DFT results

Calculations on the reaction Hf(OiPr)3* + F* + iPrOH(g) → Hf(OiPr)4* + HF(g) at a top Hf atom (originally bonded to 6 F; already out on the surface, 6.3 Å from its lattice site) on fluorinated monoclinic HfO2(-111), with 18.3 F per nm² (in a rebuilt form of the surface, 1.31 nm² cell) with r2SCAN+rVV10 (remark: not checked against measurements; includes a rearrangement of the surface; the surface has many rebuilt forms, and lower ones may exist; the surface is metastable, as it has a lower form) yield a ΔE_uptake of the ligand of 0.08 eV.